DFT results

Crystal & Symmetry & Case & Theory & Remark & Result \\
\hline
VPtB & Cmcm & (001) surface plane, 10.2 Å film & DFT-HSE06 & - & DOS near E$_{F}$ (about ±0.2 eV) 0.423 states/eV per atom \\
ZrTa$_{2}$Nb$_{3}$ & P4/mmm & (110) surface plane, 4.7 Å film & DFT-PBEsol & doubtful & DOS near E$_{F}$ (about ±0.2 eV) 1.331 states/eV per atom \\
Pd$_{6}$BBi$_{2}$ & Fm$\bar{3}$m & (111) surface plane, 4.8 Å film & DFT-r2SCAN & doubtful & DOS near E$_{F}$ (about ±0.2 eV) 0.632 states/eV per atom \\
W$_{5}$Mo$_{4}$ & C2/m & (100) surface plane, 14.1 Å film & DFT-PBEsol & - & DOS near E$_{F}$ (about ±0.2 eV) 0.837 states/eV per atom \\
Ba2Sr2Zn & I4/mmm & (101) surface, 12.1 Å film & DFT-HSE06 & - & DOS near E$_{F}$ (about ±0.2 eV) 1.212 states/eV per atom \\
Hf$_{2}$IrCo$_{2}$ & - & film, in (100) orientation,, about 10 Å thick (on the ordered crystal's own axes), with Fe for the outermost Co & HSEsol & - & DOS near E$_{F}$ (about ±0.2 eV) 0.378 states/eV per atom; spin polarization ratio near the Fermi energy 32.72 %; maximum local spin moment 3.201 μB \\
L10 CoNi & P4/mmm & (110) surface plane, 8.6 Å film & rMGGAC & - & DOS near E$_{F}$ (about ±0.2 eV) 0.834 states/eV per atom; spin polarization ratio near the Fermi energy -70.09 %; maximum local spin moment 2.143 μB \\
Rh$_{2}$NiAl$_{4}$ & R$\bar{3}$m & (11$\bar{2}$0) surface plane, 10.3 Å film & DFT-HSE06 & - & DOS near E$_{F}$ (about ±0.2 eV) 0.327 states/eV per atom \\